compound, case, theory, remark, result
perovskite-phase BaZrO₃ with 1 indium substituted for zirconium and 1 hydrogen interstitial for every 8 formula units, "lowest-energy ordering sampled, stress-free Pm structure, pseudocubic axes labeled so that a ≤ b ≤ c", r2SCAN+rVV10, not checked against measurements; includes local shifts around the defects, average polar displacement of Zr along a 0.005 Å; mean Zr polar displacement along the b axis 0.023 Å; mean polar displacement Δ_Zr along c 0.000 Å; polarization estimated from nominal ionic charges 1.4 μC cm⁻²
perovskite-phase BaZrO₃ with 1 gallium substituted for zirconium and 1 hydrogen interstitial for every 8 formula units, "most stable configuration found, fully relaxed, P1 symmetry, pseudocubic a ≤ b ≤ c", DFT (LDA), not checked against measurements; includes local shifts around the defects, average polar displacement of Zr along a 0.006 Å; mean Zr polar displacement along the b axis 0.001 Å; mean polar displacement Δ_Zr along c 0.025 Å; polarization estimated from nominal ionic charges 0.4 μC cm⁻²
Mg-doped SrZrO₃ perovskite (1 Mg replacing Sr per 8 f.u.), "zero stress, Pm, pseudocubic a ≤ b ≤ c", r2SCAN+rVV10, not checked against measurements; includes local shifts around the defects, average polar displacement of Zr along a 0.030 Å; mean Zr polar displacement along the b axis 0.000 Å; mean polar displacement Δ_Zr along c 0.064 Å